{"compound": "uncovered (0001) face of ruthenium", "system": "surface Ru atom (bonded to 9 Ru, and to Al of the adsorbate; level with the adsorbate-free surface's top heavy atom; one of 2 alike) beside reacted AlMe2(OiPr) (split into C4H10AlO (on Ru) and CH3 (on Ru)), coverage 0.99 per nm²", "method": "r2SCAN+rVV10", "remark": "other products may be lower", "shortest Ru-Ru bond distance [Å]": 2.58, "largest bonded Ru–Ru distance [Å]": 2.75, "ruthenium–aluminum bond distance to the adsorbate [Å]": 2.59}